We ran r²SCAN+rVV10 on monoclinic C14H12S6 (space group #15) and found that its hole mass (at 14° from a) is 0.81 m_e, its hole mass (along b) is 2.3 m_e and its hole mass (at 14° from the normal to the ab plane) is 5.0 m_e.

When K2PdBr2Cl2 (space group Pmm2) is calculated with r²SCAN+rVV10, the hole mass (along a) is 1.6 m_e, the hole mass (along c) is 16 m_e and the hole mass (along b) is 24 m_e.

When monoclinic LiY(CO3)2 (space group #15) is calculated with DFT-r2SCAN, the hole mass (along a) is 1.5 m_e, the hole mass (along b) is 4.9 m_e and the hole mass (normal to the ab plane) is 5.4 m_e.

We ran r²SCAN+rVV10 on MgIn2S4 (space group R-3m) and found that its hole mass (in the ab plane) is 2.0 m_e.

When tetragonal TlH2AsO4 (space group #122) is calculated with DFT-r2SCAN, the hole mass (in the ab plane) is 3.5 m_e and the hole mass (along c) is 3.9 m_e.

We ran DFT-r2SCAN on orthorhombic Cs2ZrO3 (space group #63) and found that its hole mass (along c) is 2.0 m_e, its hole mass (along b) is 5.9 m_e and its hole mass (along a) is 13 m_e.

We ran DFT-r2SCAN on monoclinic Li3LaNp2S6 (space group #12) and found that its hole mass (along b) is 7.5 m_e, its hole mass (at 8° from a) is 13 m_e and its hole mass (at 8° from the normal to the ab plane) is 43 m_e.

When triclinic Pm3AuO6 (space group #2) is calculated with DFT-r2SCAN, the hole mass (at 12° from the normal to the ab plane) is 1.4 m_e, the hole mass (at 11° from b) is 1.8 m_e and the hole mass (at 6° from a) is 4.7 m_e.

We ran r²SCAN+rVV10 on monoclinic C14H13N3O3 (space group #9) and found that its hole mass (at 25° from [101]) is 5.4 m_e, its hole mass (along b) is 11 m_e and its hole mass (at 13° from [10−1]) is 38 m_e.

When Gd2NF3 (space group Ibam) is calculated with DFT-r2SCAN, the hole mass (along c) is 0.86 m_e and the hole mass (along a) is 6.0 m_e.

When monoclinic RbMg2In2Cl7 (space group #12) is calculated with r²SCAN+rVV10, the hole mass (along b) is 1.0 m_e and the hole mass (along a) is 1.5 m_e.

When Fr2Cu3ZrF12 (space group R-3m) is calculated with DFT-r2SCAN, the hole mass (in the ab plane) is 14 m_e and the hole mass (along c) is 9.3 m_e.